Relaxed structures from a DFT study of vanadium (V, which isn't a vacancy) on Si's site in SiC (F-43m)

They can include metastable forms and reference structures, such as a clean host or a free molecule. Learned potentials proposed many of the starting structures, and made any amorphous part.

A periodic cell (C128Si127V, charge +1), relaxed in HSE06:
256
Lattice="-8.6976 8.6976 8.6976 8.6976 -8.6976 8.6976 8.6976 8.6976 -8.6976" pbc="T T T"
C 7.609 7.611 -7.61
Si 8.695 6.525 -6.522
C 7.609 5.437 -5.434
C 5.435 7.611 -5.436
Si 6.522 6.524 -4.351
Si 8.695 4.351 -4.346
C 7.609 3.263 -3.26
C 11.958 3.263 -3.26
C 5.435 5.436 -3.262
C 9.783 5.437 -3.26
C 7.61 7.611 -3.262
C 5.437 9.787 -3.267
C 3.261 11.959 -3.262
Si 8.695 2.175 -2.172
Si 13.045 2.175 -2.172
Si 6.522 4.346 -2.173
Si 10.871 4.35 -2.172
Si 4.328 6.507 -2.191
Si 8.7 6.524 -2.173
Si 6.539 8.717 -2.191
Si 4.368 10.889 -2.191
Si 2.175 13.049 -2.173
C 3.261 1.087 -1.087
C 7.609 1.087 -1.087
C 11.958 1.087 -1.087
C 5.435 3.261 -1.087
C 9.784 3.262 -1.087
C 3.259 5.431 -1.089
C 7.61 5.436 -1.086
C 5.449 7.596 -1.101
C 3.247 9.799 -1.101
C 1.086 11.96 -1.086
Si -0.001 0 0
Si 4.348 0 0
Si 8.697 0 0
Si 13.046 0 0
Si 2.173 2.172 0
Si 6.523 2.172 0.001
Si 10.872 2.174 0.001
Si 4.348 4.341 0
Si 8.701 4.345 0.004
Si 2.157 6.506 -0.02
Si 6.539 6.506 0.02
V 4.348 8.698 0
Si 2.157 10.889 0.02
Si -0.004 13.05 0.004
C 3.261 -1.087 1.088
C 7.609 -1.087 1.087
C 11.958 -1.087 1.088
C 1.087 1.087 1.087
C 5.435 1.087 1.088
C 9.785 1.087 1.088
C 14.133 1.087 1.088
C -1.088 3.262 1.087
C 3.261 3.261 1.087
C 7.611 3.26 1.088
C 11.959 3.261 1.088
C 1.086 5.435 1.087
C 5.438 5.431 1.09
C 9.786 5.435 1.088
C -1.088 7.611 1.087
C 3.247 7.596 1.101
C 7.615 7.608 1.09
C 1.081 9.787 1.09
C 5.449 9.799 1.101
C -1.09 11.961 1.088
C 3.259 11.964 1.09
C 1.085 14.135 1.088
Si 4.347 -2.172 2.175
Si 2.174 0 2.174
Si 6.522 -0.001 2.174
Si 10.871 -0.001 2.173
Si 15.221 0.001 2.173
Si 0.001 2.175 2.172
Si 4.349 2.172 2.175
Si 8.699 2.172 2.175
Si 13.046 2.175 2.173
Si 2.175 4.346 2.174
Si 6.528 4.34 2.18
Si 10.874 4.347 2.175
Si -0.003 6.524 2.174
Si 4.368 6.506 2.191
Si 8.705 6.518 2.18
Si 2.157 8.717 2.191
Si 6.539 8.678 2.191
Si -0.009 10.878 2.18
Si 4.328 10.889 2.191
Si 2.168 13.055 2.18
C 3.26 -3.26 3.263
C 1.086 -1.087 3.262
C 5.435 -1.087 3.261
C 9.783 -1.088 3.26
C -1.087 1.088 3.26
C 3.261 1.087 3.261
C 7.61 1.087 3.262
C 11.959 1.087 3.262
C -3.262 3.263 3.26
C 1.088 3.263 3.261
C 5.436 3.26 3.263
C 9.785 3.26 3.263
C -1.087 5.437 3.261
C 3.262 5.436 3.262
C 7.611 5.434 3.263
C -3.262 7.611 3.261
C 1.086 7.611 3.262
C 5.438 7.608 3.267
C -1.09 9.785 3.263
C 3.259 9.787 3.267
C -3.263 11.959 3.262
C 1.085 11.961 3.263
Si 6.52 -2.175 4.347
Si 10.866 -2.18 4.34
Si 0.003 0.003 4.345
Si 4.348 0 4.349
Si 8.693 -0.003 4.345
Si 13.046 0 4.342
Si -2.17 2.18 4.341
Si 2.176 2.175 4.347
Si 10.872 2.173 4.346
Si -4.346 4.352 4.346
Si 0.002 4.351 4.347
Si -2.175 6.525 4.347
Si -4.35 8.697 4.349
Si 4.345 -4.345 4.353
Si 2.173 -2.172 4.351
Si 6.523 2.172 4.351
Si 4.352 4.345 4.353
Si 8.699 4.346 4.351
Si 2.175 6.524 4.352
Si 6.528 6.518 4.358
Si -0.004 8.701 4.353
Si 4.348 8.697 4.356
Si -2.177 10.873 4.351
Si 2.168 10.878 4.358
Si 6.522 10.871 4.352
C 5.435 -3.262 5.436
C 9.783 -3.263 5.435
C 3.261 -1.087 5.437
C 7.608 -1.088 5.435
C 11.956 -1.09 5.431
C 1.088 1.088 5.435
C 5.435 1.087 5.437
C 9.784 1.087 5.436
C -1.086 3.263 5.435
C 3.261 3.262 5.436
C 7.611 3.26 5.437
C -3.262 5.437 5.435
C 1.088 5.437 5.435
C 5.436 5.435 5.438
C 9.785 5.434 5.437
C -5.436 7.61 5.437
C -1.088 7.611 5.436
C 3.261 7.611 5.436
C 7.611 7.61 5.438
C -3.263 9.785 5.437
C 1.085 9.785 5.438
C 5.435 9.784 5.436
Si 6.52 -4.351 6.523
Si 10.866 -4.358 6.518
Si 4.348 -2.174 6.524
Si 8.688 -2.18 6.518
Si 2.176 0.001 6.523
Si 6.52 -0.001 6.523
Si 10.855 -0.02 6.507
Si 0.008 2.18 6.518
Si 4.349 2.174 6.524
Si 8.694 2.173 6.524
Si 6.523 4.347 6.526
Si -2.17 4.357 6.518
Si 2.176 4.35 6.523
Si -4.349 6.525 6.523
Si 0.001 6.525 6.523
Si 4.349 6.523 6.526
Si 8.699 6.522 6.526
Si -6.524 8.697 6.524
Si -2.176 8.698 6.524
Si 2.173 8.698 6.526
Si 6.523 8.697 6.526
Si -4.35 10.87 6.523
C 7.609 -7.611 7.611
C 5.435 -5.437 7.611
C 9.783 -5.438 7.61
C 3.261 -3.261 7.611
C 7.608 -3.263 7.61
C 1.087 -1.087 7.611
C 5.435 -1.087 7.611
C 9.779 -1.089 7.608
C -1.083 1.089 7.608
C 3.261 1.087 7.611
C 7.61 1.087 7.611
C -3.26 3.267 7.608
C 1.088 3.263 7.61
C 5.435 3.261 7.611
C -5.437 5.436 7.611
C -1.087 5.438 7.61
C 3.261 5.436 7.611
C 7.61 5.436 7.611
C -7.611 7.61 7.611
C -3.262 7.61 7.611
C 1.087 7.611 7.611
C 5.435 7.61 7.611
Si 6.522 -6.524 8.697
Si 8.693 -4.353 8.695
Si 4.348 -4.349 8.698
Si 2.176 -2.175 8.699
Si 6.52 -2.175 8.697
Si 0.007 0 8.698
Si 4.348 0 8.698
Si 8.69 0 8.698
Si -2.159 2.191 8.678
Si 2.176 2.175 8.697
Si 6.52 2.175 8.699
Si 4.348 4.349 8.698
Si -4.35 4.356 8.698
Si 0.003 4.352 8.694
Si -6.524 6.525 8.699
Si -2.175 6.525 8.697
Si 2.174 6.524 8.697
Si 6.522 6.524 8.698
C 5.435 -3.261 9.785
C 3.261 -1.087 9.785
C 1.087 1.087 9.785
C 5.435 1.087 9.785
C -1.088 3.262 9.784
C 3.261 3.261 9.785
C -3.263 5.436 9.785
C 1.086 5.436 9.785
C 5.435 5.436 9.785
Si 6.523 -4.347 10.87
Si 4.349 -2.174 10.872
Si 2.176 -0.001 10.873
Si 6.52 0.001 10.873
Si 0.002 2.173 10.871
Si 4.348 2.174 10.872
Si 2.173 4.347 10.87
Si -2.176 4.351 10.871
Si 6.52 4.35 10.873
Si -0.002 6.523 10.87
Si 4.347 6.523 10.87
C 3.261 -3.262 11.96
C 1.088 -1.088 11.961
C -1.088 1.086 11.96
C 3.261 1.087 11.959
C -3.263 3.262 11.96
C 1.085 3.26 11.958
C -1.089 5.435 11.958
C 3.26 5.435 11.958
Si 2.176 -2.175 13.048
Si 2.173 2.172 13.045
Si -0.003 4.346 13.044
Si 4.345 4.345 13.043
Si 0.003 -0.004 13.05
C 1.086 1.087 14.134
C -1.089 3.26 14.133
C 3.26 3.26 14.132
Si -0.002 2.172 15.22

A periodic cell (C128Si127V, net moment 1 μB), relaxed in HSE06:
256
Lattice="-8.6976 8.6976 8.6976 8.6976 -8.6976 8.6976 8.6976 8.6976 -8.6976" pbc="T T T"
Si 8.697 6.519 -6.52
C 7.608 5.432 -5.433
Si 4.348 4.349 -4.349
Si 8.698 4.347 -4.348
Si 6.52 6.524 -4.348
C 3.262 3.262 -3.262
C 7.611 3.261 -3.261
C 11.956 3.263 -3.263
C 5.435 5.436 -3.261
C 9.784 5.436 -3.262
C 3.257 7.61 -3.258
C 7.61 7.611 -3.263
C 5.434 9.785 -3.261
C 3.262 11.959 -3.262
Si 4.355 2.177 -2.177
Si 8.697 2.174 -2.174
Si 13.041 2.175 -2.176
Si 2.175 4.35 -2.175
Si 10.87 4.35 -2.174
Si 6.525 4.35 -2.175
Si 4.348 6.524 -2.174
Si 8.697 6.524 -2.175
Si 2.172 8.698 -2.172
Si 6.523 8.698 -2.175
Si 4.349 10.872 -2.174
Si 2.177 13.046 -2.174
C 3.27 1.09 -1.091
C 7.611 1.087 -1.087
C 11.957 1.087 -1.088
C 16.249 1.123 -1.123
C 1.088 3.262 -1.088
C 5.44 3.264 -1.088
C 9.784 3.262 -1.087
C 14.12 3.272 -1.087
C 3.263 5.436 -1.087
C 7.611 5.437 -1.088
C 1.086 7.61 -1.086
C 5.436 7.611 -1.088
C 3.261 9.785 -1.087
C 1.087 11.961 -1.087
V -0.001 0 0
Si 4.352 0 0
Si 8.697 0 0
Si 13.043 0 0
Si 2.192 2.187 -0.004
Si 6.524 2.175 0
Si 10.87 2.175 0
Si 15.203 2.187 0.004
Si 0 4.347 0
Si 8.697 4.35 0
Si 4.356 4.354 -0.001
Si 13.039 4.354 0.001
Si 2.174 6.522 0
Si 6.525 6.525 0
Si 0 8.697 0
Si 4.348 8.697 0
Si 2.174 10.873 0
Si 0 13.048 0
C 3.27 -1.091 1.091
C 7.611 -1.087 1.087
C 11.957 -1.088 1.088
C 16.249 -1.124 1.123
C 1.146 1.123 1.123
C 5.438 1.087 1.088
C 9.784 1.087 1.087
C 14.124 1.09 1.091
C -1.089 3.262 1.088
C 3.275 3.272 1.087
C 7.611 3.262 1.087
C 11.955 3.264 1.088
C 1.087 5.434 1.087
C 5.44 5.44 1.087
C 9.783 5.437 1.088
C -1.087 7.61 1.086
C 3.261 7.61 1.087
C 7.611 7.612 1.088
C 1.086 9.785 1.086
C 5.436 9.784 1.088
C -1.088 11.961 1.087
C 3.263 11.959 1.087
C 1.088 14.133 1.088
Si 4.355 -2.177 2.177
Si 8.697 -2.175 2.174
Si 13.041 -2.176 2.176
Si 2.191 -0.004 2.187
Si 6.524 0 2.175
Si 10.87 0 2.175
Si 15.203 0.003 2.187
Si 0 2.178 2.178
Si 4.353 2.175 2.176
Si 8.697 2.174 2.174
Si 13.04 2.177 2.177
Si -2.176 4.35 2.175
Si 2.177 4.349 2.174
Si 6.524 4.35 2.174
Si 10.87 4.35 2.175
Si 0 6.522 2.173
Si 4.349 6.523 2.174
Si 8.697 6.524 2.175
Si -2.173 8.698 2.172
Si 2.172 8.697 2.172
Si 6.523 8.697 2.175
Si 0 10.873 2.173
Si 4.348 10.871 2.174
Si 2.175 13.045 2.175
C 3.262 -3.262 3.262
C 7.611 -3.262 3.261
C 11.956 -3.263 3.263
C 1.088 -1.088 3.262
C 5.44 -1.088 3.264
C 9.784 -1.087 3.262
C 14.12 -1.087 3.272
C -1.089 1.088 3.262
C 3.275 1.087 3.272
C 7.611 1.087 3.262
C 11.955 1.088 3.264
C -3.263 3.262 3.262
C 1.088 3.265 3.265
C 5.438 3.263 3.263
C 9.784 3.261 3.261
C -1.087 5.436 3.261
C 3.262 5.436 3.262
C 7.61 5.436 3.262
C -3.258 7.61 3.258
C 1.086 7.61 3.26
C 5.434 7.61 3.261
C -1.087 9.785 3.26
C 3.257 9.784 3.258
C -3.263 11.959 3.262
C 1.087 11.959 3.261
Si 4.348 -4.349 4.349
Si 8.698 -4.348 4.348
Si 2.175 -2.176 4.35
Si 10.87 -2.175 4.35
Si 0 0 4.348
Si -2.176 2.175 4.35
Si 2.177 2.173 4.349
Si 6.524 2.174 4.35
Si -4.349 4.349 4.349
Si 4.349 4.348 4.349
Si 8.697 4.347 4.348
Si -2.173 6.523 4.348
Si 2.172 6.522 4.347
Si 6.522 6.522 4.348
Si -4.342 8.698 4.343
Si 0 8.697 4.348
Si 4.341 8.696 4.343
Si -2.173 10.873 4.347
Si 2.173 10.872 4.348
Si 6.52 10.871 4.348
Si 6.525 -2.175 4.35
Si 4.356 -0.001 4.354
Si 8.697 0 4.35
Si 13.039 0.001 4.354
Si 10.87 2.175 4.35
Si -0.001 4.35 4.35
C 7.608 -5.433 5.433
C 5.435 -3.262 5.436
C 9.784 -3.262 5.436
C 3.262 -1.088 5.436
C 7.611 -1.088 5.438
C 1.087 1.086 5.435
C 5.44 1.087 5.44
C 9.783 1.088 5.438
C -1.087 3.261 5.436
C 3.262 3.261 5.436
C 7.61 3.262 5.436
C -3.259 5.435 5.435
C 1.086 5.436 5.436
C 5.435 5.436 5.436
C 9.786 5.432 5.433
C -5.423 7.611 5.426
C -1.087 7.61 5.435
C 3.257 7.609 5.434
C 7.609 7.609 5.436
C -3.258 9.786 5.434
C 1.086 9.785 5.435
C 5.422 9.784 5.426
Si 8.697 -6.52 6.52
Si 6.52 -4.349 6.524
Si 4.348 -2.174 6.524
Si 8.697 -2.176 6.524
Si 2.174 0 6.523
Si 6.525 0 6.526
Si 0 2.173 6.522
Si 4.349 2.173 6.523
Si 8.697 2.175 6.524
Si -2.173 4.347 6.523
Si 2.172 4.347 6.522
Si 6.522 4.347 6.522
Si -4.345 6.522 6.522
Si 0 6.523 6.523
Si 4.342 6.521 6.521
Si 8.697 6.519 6.52
Si -6.506 8.701 6.51
Si -2.173 8.698 6.523
Si 2.173 8.697 6.522
Si 6.506 8.694 6.51
C 3.257 -3.258 7.611
C 7.61 -3.263 7.611
C 1.086 -1.086 7.61
C 5.436 -1.088 7.611
C -1.087 1.086 7.61
C 3.261 1.086 7.61
C 7.611 1.088 7.612
C -3.258 3.257 7.611
C 1.086 3.26 7.61
C 5.434 3.261 7.61
C -5.423 5.425 7.611
C -1.087 5.435 7.61
C 3.257 5.433 7.61
C 7.609 5.435 7.61
C -7.552 7.574 7.575
C -3.26 7.61 7.61
C 1.086 7.61 7.61
C 5.427 7.607 7.607
Si 2.172 -2.172 8.698
Si 6.523 -2.175 8.698
Si 0 0 8.698
Si 4.348 0 8.698
Si -2.173 2.172 8.698
Si 2.172 2.172 8.697
Si 6.523 2.175 8.697
Si -4.342 4.343 8.699
Si 0 4.347 8.698
Si 4.341 4.343 8.697
Si -6.506 6.51 8.701
Si -2.173 6.522 8.698
Si 2.173 6.522 8.697
Si 6.505 6.51 8.694
C 5.434 -3.261 9.785
C 3.261 -1.087 9.785
C 1.086 1.086 9.786
C 5.436 1.087 9.784
C -1.087 3.26 9.785
C 3.257 3.257 9.785
C -3.258 5.433 9.786
C 1.086 5.435 9.785
C 5.422 5.425 9.784
Si 4.349 -2.174 10.872
Si 2.174 0 10.873
Si 0 2.173 10.873
Si 4.348 2.174 10.871
Si -2.173 4.347 10.873
Si 2.173 4.347 10.872
Si 6.52 4.348 10.871
C 3.262 -3.262 11.959
C 1.087 -1.087 11.961
C -1.088 1.086 11.961
C 3.262 1.087 11.959
C -3.263 3.261 11.959
C 1.086 3.261 11.96
Si 2.177 -2.174 13.046
Si 0 0 13.048
Si 2.175 2.175 13.045
C 1.088 1.088 14.133

A periodic cell (C128Si127V, charge -1, net moment 2 μB), relaxed in HSE06:
256
Lattice="-8.6976 8.6976 8.6976 8.6976 -8.6976 8.6976 8.6976 8.6976 -8.6976" pbc="T T T"
C 7.533 7.533 -7.534
Si 8.683 6.515 -6.515
Si 6.515 8.683 -6.515
C 7.609 5.417 -5.417
C 5.416 7.609 -5.417
Si 4.346 4.347 -4.347
Si 8.696 4.342 -4.342
Si 6.52 6.52 -4.348
Si 4.342 8.696 -4.342
C 3.261 3.261 -3.261
C 7.611 3.255 -3.255
C 11.955 3.264 -3.264
C 5.433 5.434 -3.258
C 9.784 5.435 -3.26
C 3.255 7.611 -3.255
C 7.61 7.61 -3.262
C 5.435 9.785 -3.26
C 3.264 11.956 -3.264
Si 4.346 2.172 -2.172
Si 8.697 2.171 -2.171
Si 13.045 2.177 -2.178
Si 2.172 4.346 -2.172
Si 6.523 4.347 -2.173
Si 10.871 4.351 -2.175
Si 4.347 6.523 -2.173
Si 8.697 6.524 -2.177
Si 2.171 8.697 -2.171
Si 6.524 8.697 -2.177
Si 4.35 10.871 -2.175
Si 2.177 13.045 -2.178
C 3.262 1.088 -1.088
C 7.61 1.085 -1.086
C 11.96 1.088 -1.088
C 1.088 3.263 -1.088
C 5.437 3.262 -1.087
C 9.785 3.261 -1.087
C 3.262 5.437 -1.087
C 7.611 5.436 -1.088
C 1.085 7.61 -1.086
C 5.436 7.611 -1.088
C 3.261 9.785 -1.087
C 1.087 11.96 -1.088
V 0 0 0
Si 4.342 0 0
Si 8.697 0 0
Si 13.053 0 0
Si 2.182 2.182 0.014
Si 6.521 2.174 0
Si 10.874 2.174 -0.001
Si 0 4.342 0
Si 8.697 4.349 0
Si 4.355 4.356 0.001
Si 2.173 6.521 0
Si 6.526 6.526 0
Si 0 8.698 0
Si 4.349 8.698 0
Si 2.173 10.874 -0.001
Si 0 13.053 0
C 3.262 -1.088 1.088
C 7.61 -1.086 1.085
C 11.96 -1.088 1.088
C 5.435 1.088 1.088
C 9.785 1.085 1.086
C 14.132 1.088 1.088
C -1.089 3.263 1.088
C 3.281 3.281 1.088
C 7.61 3.261 1.086
C 11.958 3.262 1.087
C 1.087 5.435 1.088
C 5.442 5.442 1.087
C 9.784 5.436 1.087
C -1.086 7.61 1.085
C 3.261 7.61 1.086
C 7.612 7.612 1.088
C 1.085 9.785 1.085
C 5.436 9.784 1.087
C -1.088 11.96 1.088
C 3.262 11.958 1.087
C 1.088 14.132 1.088
C 1.164 1.164 1.164
Si 4.346 -2.172 2.172
Si 8.697 -2.171 2.171
Si 13.045 -2.178 2.177
Si 2.182 0.014 2.182
Si 6.521 0 2.174
Si 10.874 -0.001 2.174
Si 0.014 2.182 2.182
Si 4.349 2.177 2.177
Si 8.697 2.171 2.171
Si 13.049 2.172 2.172
Si -2.172 4.346 2.172
Si 2.177 4.35 2.177
Si 10.872 4.347 2.173
Si 6.524 4.351 2.175
Si 0 6.521 2.174
Si 4.35 6.524 2.175
Si 8.698 6.524 2.177
Si -2.172 8.697 2.171
Si 2.171 8.698 2.171
Si 6.524 8.698 2.177
Si -0.001 10.874 2.174
Si 4.347 10.872 2.173
Si -2.178 13.045 2.177
Si 2.172 13.049 2.172
C 3.261 -3.261 3.261
C 7.611 -3.255 3.255
C 11.955 -3.264 3.264
C 1.088 -1.088 3.263
C 5.437 -1.087 3.262
C 9.785 -1.087 3.261
C -1.089 1.088 3.263
C 3.281 1.088 3.281
C 7.61 1.086 3.261
C 11.958 1.087 3.262
C -3.261 3.261 3.261
C 1.088 3.281 3.281
C 5.439 3.264 3.264
C 9.784 3.255 3.255
C -1.087 5.437 3.262
C 3.264 5.44 3.264
C 7.61 5.435 3.26
C -3.256 7.611 3.255
C 1.086 7.61 3.261
C 5.435 7.61 3.26
C -1.087 9.785 3.261
C 3.255 9.784 3.255
C -3.264 11.956 3.264
C 1.087 11.958 3.262
Si 4.346 -4.347 4.347
Si 8.696 -4.342 4.342
Si 2.172 -2.172 4.346
Si 6.523 -2.173 4.347
Si 0 0 4.342
Si 8.697 0 4.349
Si -2.172 2.172 4.346
Si 2.177 2.177 4.35
Si 10.872 2.173 4.347
Si -4.347 4.347 4.347
Si 8.699 4.342 4.342
Si -2.174 6.523 4.347
Si -4.342 8.696 4.342
Si 0 8.698 4.349
Si 4.342 8.699 4.342
Si 2.173 10.872 4.347
Si 10.871 -2.175 4.351
Si 4.355 0.001 4.356
Si 6.524 2.175 4.351
Si 0.001 4.356 4.356
Si 4.351 4.351 4.351
Si 2.174 6.524 4.351
Si 6.525 6.525 4.351
Si -2.175 10.871 4.351
C 7.609 -5.417 5.417
C 5.433 -3.258 5.434
C 9.784 -3.26 5.435
C 3.262 -1.087 5.437
C 7.611 -1.088 5.437
C 1.087 1.088 5.435
C 5.442 1.086 5.442
C 9.784 1.087 5.437
C -1.087 3.262 5.437
C 3.264 3.264 5.44
C 7.61 3.26 5.435
C -3.258 5.434 5.434
C 1.086 5.442 5.442
C 5.436 5.437 5.437
C 9.786 5.417 5.417
C -5.417 7.609 5.417
C -1.088 7.611 5.437
C 3.26 7.61 5.435
C 7.609 7.609 5.435
C -3.261 9.785 5.435
C 1.087 9.784 5.437
C 5.416 9.786 5.417
Si 8.683 -6.515 6.515
Si 6.52 -4.348 6.52
Si 4.347 -2.173 6.523
Si 8.697 -2.177 6.524
Si 2.173 0 6.521
Si 6.526 0 6.526
Si 0 2.174 6.521
Si 4.35 2.175 6.524
Si 8.698 2.177 6.524
Si -2.174 4.347 6.523
Si 2.174 4.351 6.524
Si 6.525 4.351 6.526
Si -4.348 6.52 6.52
Si 0 6.526 6.526
Si 4.351 6.525 6.526
Si 8.712 6.515 6.515
Si -6.516 8.683 6.515
Si -2.177 8.697 6.524
Si 2.176 8.698 6.524
Si 6.515 8.712 6.515
C 7.533 -7.534 7.533
C -7.534 7.533 7.533
C 5.416 -5.417 7.609
C 3.255 -3.255 7.611
C 7.61 -3.262 7.61
C 1.085 -1.086 7.61
C 5.436 -1.088 7.611
C -1.086 1.085 7.61
C 3.261 1.086 7.61
C 7.612 1.088 7.612
C -3.256 3.255 7.611
C 1.086 3.261 7.61
C 5.435 3.26 7.61
C -5.417 5.417 7.609
C -1.088 5.436 7.611
C 3.26 5.435 7.61
C 7.609 5.435 7.609
C -3.263 7.61 7.61
C 1.087 7.612 7.612
C 5.435 7.609 7.609
Si 6.515 -6.515 8.683
Si 4.342 -4.342 8.696
Si 2.171 -2.171 8.697
Si 6.524 -2.177 8.697
Si 0 0 8.698
Si 4.349 0 8.698
Si -2.172 2.171 8.697
Si 2.171 2.171 8.698
Si 6.524 2.177 8.698
Si -4.342 4.342 8.696
Si 0 4.349 8.698
Si 4.342 4.342 8.699
Si -6.516 6.515 8.683
Si -2.177 6.524 8.697
Si 2.176 6.524 8.698
Si 6.515 6.515 8.712
C 5.435 -3.261 9.785
C 3.261 -1.087 9.785
C 1.085 1.085 9.785
C 5.436 1.087 9.784
C -1.087 3.261 9.785
C 3.255 3.255 9.784
C -3.261 5.435 9.785
C 1.087 5.436 9.784
C 5.416 5.417 9.786
Si 4.35 -2.175 10.871
Si 2.173 -0.001 10.874
Si -0.001 2.174 10.874
Si 4.347 2.173 10.872
Si 2.173 4.347 10.872
Si -2.175 4.351 10.871
C 3.264 -3.264 11.956
C 1.087 -1.088 11.96
C -1.088 1.088 11.96
C 3.262 1.087 11.958
C -3.264 3.264 11.956
C 1.087 3.262 11.958
Si 2.177 -2.178 13.046
Si -2.178 2.177 13.045
Si 2.172 2.172 13.049
Si 0 0 13.053
C 1.088 1.088 14.132
